Simulation summary

At the rev-vdW-DF2//r2SCAN+rVV10 level, the reaction O-SiH(NMe2)2* + Me2NNH2 → O-SiH(NMe2)(NHNMe2)* + HNMe2 (co-reactant's ligand exchange; following O-H* + SiH(NMe2)3 → O-SiH(NMe2)2* + HNMe2; the grafted Si is bonded to one O of the surface) on hydroxylated α-cristobalite SiO2(101) (single silanols, 4.9 OH/nm²) (A_cell = 1.63 nm²) (remark: r2SCAN+rVV10 missed its lab check on barriers; a higher saddle may lie on the way) shows an E_a (from the adsorbed state) of 1.18 eV, a saddle-point energy relative to the reactant asymptote of 0.14 eV and a back-reaction barrier from the surface-bound products of 0.81 eV.